Calculated properties

rVV10 gives an O-on-F substitution (O$_{F}$) (site 4 of 6) in Ag1 F12 Ta2 (space group P$\bar{1}$) (1 in 24) a substitution energy of 2.6 eV. r²SCAN gives a Ni-on-Ge substitution (Ni$_{Ge}$) in A15 Mo$_{3}$Ge (1 in 8) a substitution energy of 0.5 eV. r²SCAN gives Ni substituting for Co in FeCoPd6 (space group P4/mmm) (1 in 4) (remark: doubtful) a substitution energy of 0.0 eV. r²SCAN gives Ba substituting for Sr in Sr2MgGa3Al4 (space group C222) (1 in 6) a substitution energy of 0.0 eV. GGA-PBEsol predicts that a Na-on-K substitution (Na$_{K}$) in Ag3 K1 Rb2 Sb2 (space group R$\bar{3}$m) (1 in 4) has a substitution energy of 0.6 eV. GGA-PBEsol predicts that As-site Br in 2H-gallium arsenide (substituted fraction x = 1/24) (remark: doubtful) has a substitution energy of 1.4 eV. HSE predicts that an In-on-Zn substitution (In$_{Zn}$) in La5 Sn1 Zn2 (space group I4/mcm) (1 in 8) has a substitution energy of -0.7 eV. PET-MAD-S 1.6 (machine-learned potential) predicts that a Te-on-S substitution (Te$_{S}$) in Rh1 S1 Sn1 (space group P$\bar{1}$) (1 in 12) has a substitution energy of 0.7 eV. MS1 predicts that a Ba-on-K substitution (Ba$_{K}$) (14-fold site) in I1 K5 O2 Pd1 (space group P4/mmm) (1 in 20) (remark: doubtful: it includes the strain energy of another functional's geometry) has a substitution energy of -0.5 eV. HSE gives La substituting for Mg in MgCd3Zn2O6 (space group Pm) (1 in 4) a substitution energy of -1.9 eV. AM05 gives a Ni-on-Co substitution (Ni$_{Co}$) in Co1 P1 Pd1 (space group P4/nmm) (1 in 8) (remark: doubtful: it includes the strain energy of another functional's geometry) a substitution energy of 0.4 eV. r²SCAN gives a B-on-Si substitution (B$_{Si}$) (4-fold site) in Ge2 N4 Si1 (space group R3m) (1 in 4) a substitution energy of 4.0 eV.